First-principles data

non-crystalline In–Ga–Zn oxide with [In]:[Ga]:[Zn] = 1:1:2, H atom (of a hydroxyl; nearest O at 0.973 and 1.82 Å; its O has Zn at 2.04 Å (which has 5 O), Ga at 2.10 Å (5 O), Zn at 2.15 Å (5 O)) at interstitial H (charge -1; as a hydroxyl; nearest metals Zn at 2.5 Å, Ga at 2.5 Å, Zn at 2.6 Å, Ga at 2.7 Å and Zn at 2.8 Å)
functional: DFT (r2SCAN)
remark: such values missed their lab check, which had only other elements; a learned potential made the glass; metals trap two of the electrons, and in HSE06 such forms are almost never as stable as charge +1; includes a lasting rearrangement of the glass
nuclear quadrupole coupling constant C_Q of ²H: 0.262 MHz
quadrupolar asymmetry parameter η_Q: 0.03

CH2C(O)CHC(O)O(ads) → CH2C(O)CHCO(ads) + O(ads) on the Rh(100) surface
functional: rev-vdW-DF2
remark: this method missed its lab check
E_a from the adsorbed reactant: 1.19 eV

hydroxyl-covered (0001) facet of hexagonal-phase La2O3 (10.0 OH/nm²), band of the O-H stretch of weakly hydrogen-bonded OH bonded to two La (one mode per cell) at the reacting site before the step O-H* + MoO2Cl2 → O-MoO2Cl* + HCl, slab model with a cell area of 1.2 nm²
functional: r2SCAN+rVV10
remark: such values missed their lab check in r2SCAN+rVV10; one of several forms of this termination; rough for a hydrogen-bonded group
Morse estimate of the anharmonic vibrational wave number: 3608 1/cm

bare monoclinic HfO2(-111), surface Hf atom (bonded to 6 O, and to S of the adsorbate; 1.1 Å below the adsorbate-free surface's top heavy atom) beside intact adsorbed MeSH, coverage 0.76 per nm²
functional: r2SCAN+rVV10
remark: at best metastable, as a reacted form is lower
shortest Hf–O bond: 2.08 Å
largest bond length d(Hf–O): 2.28 Å
Hf(surface)-S(adsorbate) bond distance: 2.76 Å

hexagonal gallium nitride, phosphorus–magnesium complex (P_N–Mg_Ga), charge 0, spin 1/2, about C3v symmetry, nucleus: N with 3 Ga at 1.91 to 1.93 Å and 1 Mg at 1.99 Å, 3.28 Å from the atom with the most spin, mean of 3 alike
functional: hybrid DFT (HSE06)
¹⁴N principal hyperfine coupling constant (smallest in magnitude): 2.74 MHz
¹⁴N principal hyperfine coupling constant (middle by magnitude): 2.76 MHz
principal ¹⁴N hyperfine coupling constant of largest magnitude: 12.6 MHz
core contribution to A_iso(¹⁴N): -3.24 MHz

fragmentation of surface-bound SiH3N(CH3)2 into N(CH3)2 and SiH3 adsorbates on Si-terminated Mo3Si(110) after preadsorption of 5.9 × 10¹⁴ I atoms/cm², periodic surface cell of 1.35 square nanometres
functional: RPBE//rev-vdW-DF2
remark: the layer rearranges into a higher form than its reference, and a lower one may exist; the reactant is unbound in this method, so this means little
E_a from the adsorbed reactant: 3.58 eV

gas-phase reaction Hf(CH3O)(MeCp)2(CH3) + cyclo[CH2SiH2CH2SiH2] → Hf(CH2SiH2CH2SiH2(cyclo[CHCHCHCHC(CH3)]))(CH3O)(MeCp)(CH3), second reactant: a molecular model of a carbosilane ring of two Si; surface modeled: a low-k organosilicate
functional: PBE0-D3(BJ)//ωB97X-D3(BJ)
remark: not checked against measurements; another of the model's groups binds in the highest saddle, which may lie too low
298 K activation enthalpy for the singlet channel measured from the separated-reactant asymptote: 185.5 kJ mol⁻¹

polar o-Hf0.5Zr0.5O2 with 12.5% of the cations replaced by Ga and 3.12% of the O sites left vacant as compensation, (111) thin film, in-plane biaxial strain 0%, one Hf14Zr14Ga4O62 quasirandom supercell, homogeneous ferroelectric switching along the Pbcm path in which O²⁻ penetrates the cation planes
functional: HSE06 on r2SCAN+rVV10 geometries
remark: includes an atom's hop to another site
calculated band-gap energy (at the transition state): 5.15 eV

low-quartz SiO2(0001) with 5.6 HCl per nm² in addition to 9.7 geminal silanols per nm², one impact of a neutral 25 eV Ar atom, normal incidence, aimed 0.1 Å from the highest Si atom, on a line passing 1.22 Å from an Cl 0.6 Å above the top and 0.10 Å from an Si 1.1 Å below the top, slab at 0 K, at the moment of greatest force on the projectile
functional: r2SCAN molecular dynamics
remark: one trajectory, not a mean
net force on the projectile: 21.7 eV/Å
separation between the projectile and its nearest Cl neighbour: 1.87 Å
depth z of the projectile (z = 0 at the topmost host atom, z > 0 below): -1.64 Å

amorphous indium gallium oxide with an atomic In:Ga ratio of 1:2, O atom (bonded to 2 In and 2 Ga; 3.99 Å from the defect) at interstitial H (charge -1; as a hydroxyl; nearest metals Ga at 2.3 Å, Ga at 2.5 Å, Ga at 2.5 Å, Ga at 2.6 Å and In at 3.0 Å)
functional: LAK on r2SCAN geometries
remark: such values missed their lab check; a learned potential made the glass; metals trap two of the electrons, and in HSE06 such forms are almost never as stable as charge +1; includes a lasting rearrangement of the glass; the sign means little, as η is near 1
oxygen-17 quadrupolar coupling C_Q: -1.16 MHz

cleavage of Si3H8* into SiH3SiH2SiH2* + H* on a tetragonal WSi2(112) slab terminated by Si and pre-covered by 9.6 CO per nm², periodic surface cell of 1.24 square nanometres
functional: optB88-vdW//rev-vdW-DF2
remark: the same calculation in rev-vdW-DF2 missed its lab check on clean surfaces' barriers; the surface itself rearranges; the layer rearranges into a lower form than its reference; the layer has a lower arrangement that the search missed; counts from the reactant's rearranged layer; the top may be too high, as its layer is in a higher form than the reactant's; the search may have missed a lower arrangement of the layer; may include a further rebuilding of the surface; the layer is metastable; only an estimate, as no saddle converged; the top lies below the separated reactants or products
E_a from the adsorbed reactant: 1.32 eV

amorphous Ga-Zn oxide (Ga:Zn = 2:1), O atom (bonded to 2 Ga and 1 Zn; 1.80 Å from the defect) at interstitial H (charge +1; as a hydroxyl; nearest metals Ga at 2.4 Å, Zn at 2.5 Å, Ga at 2.6 Å, Ga at 3.0 Å and Ga at 3.1 Å)
functional: LAK on r2SCAN geometries
remark: such values missed their lab check; a learned potential made the glass
oxygen-17 quadrupolar coupling C_Q: 3.89 MHz

F interstitial in amorphous InGaZnO4 (cooling rate 3 K/ps), site where it relaxes to a fluoride ion at charge -1, F bonded to Ga at 2.00 Å, Zn at 2.13 Å, In at 2.30 Å, E_F at the conduction band bottom, against ½F2
functional: DD-PBE0
remark: a learned potential made the glass; not checked against measurements; one site in one model; includes a lasting rearrangement of the glass
formation energy of the defect in the -1 charge state: -3.79 eV

hafnium silicate (space group I4_1/amd, tetragonal), vacancy–yttrium complex (V_O–Y_Hf), charge 0, spin 1/2, about Cs symmetry, nucleus: Si with 3 O at 1.61 to 1.62 Å, with the most spin
functional: hybrid DFT (HSE06)
remark: this charge is never the stable one; the isotropic part lacks core polarization
²⁹Si HFC A_xx (principal value of smallest magnitude): -509 MHz
intermediate-magnitude principal value of the ²⁹Si hyperfine tensor: -511 MHz
largest-magnitude principal value of the ²⁹Si hyperfine tensor: -642 MHz

F-terminated m-HfO2(-111) (18.3 F nm⁻²), reaction Hf* + 4 F* + THF(g) → Hf vacancy + HfF4(THF)(g) at a top Hf atom (originally bonded to 6 F; already out on the surface, 6.3 Å from its lattice site), with surface reconstruction, 1.31 nm² surface cell
functional: ωB97M-V//r2SCAN+rVV10
remark: not checked against measurements; the surface has many rebuilt forms, and lower ones may exist; the surface is metastable, as it has a lower form
overall energy of reaction per atom etched: 1.50 eV

the reaction Ni(CO)* → Ni* + CO* on Al-terminated NiAl(100)
functional: r2SCAN+rVV10//rev-vdW-DF2
remark: this method puts whole depositions too far uphill
energy of reaction with all species adsorbed separately: 0.27 eV